Calculated properties

NiCo4Ge2 (R-3m, #166), +0.75% isotropic strain within the (0001) plane; BEEF-vdW; DOS near EF (about ±0.2 eV): 0.953 states/eV per atom; spin polarisation near the Fermi level: -35.70 %; highest spin magnetic moment among all atomic sites: 0.641 μ_B
AgIn3Sb2Te2 (P-4m2, #115); DFT-r2SCAN (remark: doubtful: the gap is so narrow that the bands may be crossed or inverted); calculated direct band gap: 0.047 eV
lithium ytterbium oxide (R-3m, #166); DFT-PBEsol; compression modulus: 100 GPa
Mo3ReS6Te2 (Cm, #8); DFT (LDA); DOS near EF (about ±0.4 eV): 0.253 states/eV per atom
AlMnPd6 (P4/mmm, #123); DFT-r2SCAN; volume: 14.7 Å³ per atom
Co3Pt (I4/mmm, #139), under uniaxial strain of -4.5% in the [001] direction; BEEF-vdW; DOS near EF (about ±0.2 eV): 1.057 states/eV per atom; spin polarisation near the Fermi level: -73.74 %; highest spin magnetic moment among all atomic sites: 1.764 μ_B
SnGeSi4C4 (Cm), -3.6% biaxial strain in the (010) plane; DFT-r2SCAN; lattice parameter a: 16.75 Å; lattice parameter b: 3.339 Å; c lattice constant: 4.614 Å; theoretical density: 4.697 g/cm³; mean distance to the closest neighbouring atom: 1.919 Å; smallest first-neighbour distance of germanium: 2.239 Å
In5Te6 (C2/m, #12); r2SCAN+rVV10+SOC; calculated bandgap: 0.00 eV
Ca3Sn2GeF18 (R32, #155); DFT-HSE06; calculated bandgap: 7.94 eV
Fe2PtPdNi4 (P4/mmm); DFT-PBEsol; lowest optical phonon frequency at Γ (imaginary shown as negative): 119.2 cm-1
ErSH (P-6m2, #187); DFT-PBEsol; DOS near EF (about ±0.2 eV): 1.349 states/eV per atom; average vF: 0.480 10⁵ m/s; spin polarisation near the Fermi level: -93.52 %; highest spin magnetic moment among all atomic sites: 2.785 μ_B
ZrTi7Au2Ag2 (I4mm, #107); PBEsol+DMFT; calculated bandgap: 0.00 eV
MgNi2Te3 (P6322), +0.8% biaxial strain in the (0001) plane; HISS; DOS near EF (about ±0.4 eV): 0.386 states/eV per atom; strain energy Es: 0.923 meV/atom; half-trace of the in-plane stress tensor (compression negative): 0.945 GPa
SnSi5N8 (Pm, #6), [010]–[001] shear strain: +4.5%; GFN1-xTB (tight binding); hole eff. mass (directional harmonic avg.): 2.194 m_0; strain energy Es: 4.364 meV/atom; shearing stress: 2.685 GPa
MgNi6As4 (P-6m2, #187); DFT-PBEsol; DOS near EF (about ±0.4 eV): 0.565 states/eV per atom
RbK2Cu3P2 (R-3m, #166), under uniaxial strain of +0.75% in the [11-20] direction; DFT-HSE06 (remark: doubtful); hole eff. mass (directional harmonic avg.): 0.887 m_0